Computed values

crystal  space group  system  theory  remark  result
VSn3S3Se5  Pm  -  rev-vdW-DF2  doubtful: the average over energy may be far from the value at the Fermi level itself, and can even change the other way  mean density of states in a window of roughly ±0.4 eV centred on E_F 0.350 states/eV per atom
FeN  No. 139  -  r²SCAN+SOC  -  mean density of states in a window of roughly ±0.4 eV centred on E_F 0.825 states/eV per atom; maximum site-projected spin moment 2.791 μB; maximum absolute local orbital moment 0.041 μB
VRu2Ga  No. 123  -  r2SCAN  -  mean density of states in a window of roughly ±0.4 eV centred on E_F 0.466 states/eV per atom; energy difference ΔE with respect to the Fm-3m ordered configuration 64.37 meV per atom
In4CuO7  No. 12  -  PBEsol  -  mean density of states in a window of roughly ±0.4 eV centred on E_F 0.093 states/eV per atom
Zr6GeSb2  No. 190  -  PBEsol  -  mean density of states in a window of roughly ±0.4 eV centred on E_F 0.610 states/eV per atom
Hf4ZrSe8Te2  P3m1  -  TM  -  mean density of states in a window of roughly ±0.4 eV centred on E_F 0.188 states/eV per atom
Hf2Sn3Te10  P-3m1  +2% biaxial strain in the (0001) plane  HSE06+D3(BJ)  -  mean density of states in a window of roughly ±0.4 eV centred on E_F 0.179 states/eV per atom
CaYSe2  No. 123  -  r2SCAN  -  mean density of states in a window of roughly ±0.4 eV centred on E_F 0.292 states/eV per atom
Sn3Ge2Si  No. 156  biaxial ε_∥ = -1.5%, (0001) plane  r2SCAN  -  mean density of states in a window of roughly ±0.4 eV centred on E_F 0.136 states/eV per atom; strain-induced change in total energy 4.808 meV per atom; average in-plane stress (tensile positive) -1.786 GPa
MnAu14Sn  No. 123  -  PBEsol  -  mean density of states in a window of roughly ±0.4 eV centred on E_F 0.391 states/eV per atom; spin polarization near the Fermi level -11.53 %; maximum site-projected spin moment 4.198 μB
CaAuIn  Pnma  at 1 GPa  PBEsol  -  mean density of states in a window of roughly ±0.4 eV centred on E_F 0.446 states/eV per atom
NbIrCuAl  P4/nmm  -  BEEF-vdW  -  mean density of states in a window of roughly ±0.4 eV centred on E_F 0.672 states/eV per atom; energy difference ΔE with respect to the F-43m ordered configuration 78.21 meV per atom
TaMo15  No. 221  -  LDA  -  mean density of states in a window of roughly ±0.4 eV centred on E_F 0.625 states/eV per atom
ordered VPtS3Te0.5Se0.5  No. 1  -  LDA  -  mean density of states in a window of roughly ±0.4 eV centred on E_F 0.494 states/eV per atom; spin polarization near the Fermi level 47.40 %; maximum site-projected spin moment 1.088 μB
VSi7C8  No. 156  -  r2SCAN  -  mean density of states in a window of roughly ±0.4 eV centred on E_F 0.109 states/eV per atom; spin polarization near the Fermi level 23.97 %; maximum site-projected spin moment 0.779 μB
Ta3Nb3W4Mo4  Amm2  Amm2 order with 67% unlike pairs  r2SCAN  -  mean density of states in a window of roughly ±0.4 eV centred on E_F 0.608 states/eV per atom; energy difference ΔE with respect to the Cmmm ordered configuration -0.022 meV per atom
ordered Co3Al2.5Ga1.5  No. 6  -  HSE03  -  mean density of states in a window of roughly ±0.4 eV centred on E_F 0.498 states/eV per atom
Nb3VCr2Co2  Cmmm  -  HSE06  -  mean density of states in a window of roughly ±0.4 eV centred on E_F 0.581 states/eV per atom
CaPdGa  No. 14  -  PBEsol  -  mean density of states in a window of roughly ±0.4 eV centred on E_F 0.413 states/eV per atom; polycrystalline shear modulus in the Voigt-Reuss-Hill approximation 29.26 GPa; VRH Young's modulus 76.15 GPa; isotropic Poisson ratio (VRH) 0.301; polycrystalline longitudinal sound velocity 4.160 km s⁻¹; S-wave velocity of the polycrystalline material 2.218 km s⁻¹
Mg2In3MnS8  No. 166  at a pressure of 1.5 GPa  HLE17  -  mean density of states in a window of roughly ±0.4 eV centred on E_F 0.161 states/eV per atom; spin polarization near the Fermi level 95.41 %; maximum site-projected spin moment 4.210 μB
Bi2Ir2O7  Fd-3m  -1.5% biaxial strain in the (111) plane  r2SCAN  -  mean density of states in a window of roughly ±0.4 eV centred on E_F 0.326 states/eV per atom; strain-induced change in total energy 6.373 meV per atom; average in-plane stress (tensile positive) -5.324 GPa
ordered WFe3Si0.5Ge1.5  No. 107  biaxial ε_∥ = -1.2%, (001) plane  r2SCAN  -  mean density of states in a window of roughly ±0.4 eV centred on E_F 0.546 states/eV per atom; strain-induced change in total energy 4.851 meV per atom; average in-plane stress (tensile positive) -5.511 GPa
ordered Zr0.75Ti0.25Sb0.5As0.5  No. 187  P3m1 ordering, 15% unlike pairs  r2SCAN  doubtful: a label or description may not fit the structure that was computed  mean density of states in a window of roughly ±0.4 eV centred on E_F 0.372 states/eV per atom; E − E(P3m1 order, 20% unlike pairs) 0.976 meV per atom
Sr4WSnO8  No. 123  uniaxial [100] strain of +4.5%  EV93  -  mean density of states in a window of roughly ±0.4 eV centred on E_F 0.233 states/eV per atom
PbGe14Si  No. 156  at a pressure of 3 GPa  LDA  -  mean density of states in a window of roughly ±0.4 eV centred on E_F 0.104 states/eV per atom
ReB2  No. 194  -  r2SCAN  -  mean density of states in a window of roughly ±0.4 eV centred on E_F 0.351 states/eV per atom
Pt16ZrBi  No. 12  -  r2SCAN  -  mean density of states in a window of roughly ±0.4 eV centred on E_F 0.875 states/eV per atom; polycrystalline shear modulus in the Voigt-Reuss-Hill approximation 64.13 GPa; VRH Young's modulus 176.5 GPa; isotropic Poisson ratio (VRH) 0.376; polycrystalline longitudinal sound velocity 4.048 km s⁻¹; S-wave velocity of the polycrystalline material 1.802 km s⁻¹
CuVO3  No. 204  biaxial ε_∥ = -2%, (001) plane  BEEF-vdW  -  mean density of states in a window of roughly ±0.4 eV centred on E_F 0.499 states/eV per atom
MgCo3V4O12  No. 204  -  BEEF-vdW  doubtful  mean density of states in a window of roughly ±0.4 eV centred on E_F 0.808 states/eV per atom; spin polarization near the Fermi level -22.52 %
Ta5Ni  No. 194  -  LDA  -  mean density of states in a window of roughly ±0.4 eV centred on E_F 0.926 states/eV per atom
CGe8Si3  No. 156  -  HSE06  -  mean density of states in a window of roughly ±0.4 eV centred on E_F 0.051 states/eV per atom
Nb2CN  No. 164  biaxial ε_∥ = +0.75%, (10-10) plane  PBEsol  -  mean density of states in a window of roughly ±0.4 eV centred on E_F 0.400 states/eV per atom; strain-induced change in total energy 2.328 meV per atom; average in-plane stress (tensile positive) 4.812 GPa